Simulation summary

Calculations on Zr5C2N3 in R-3m (-1.2% biaxial strain in the (0001) plane) with PBEsol yield a volume of 12.0 Å³ per atom.
Calculations on zinc-blende SiGe with PBE yield a computed smallest direct gap of 1.675 eV.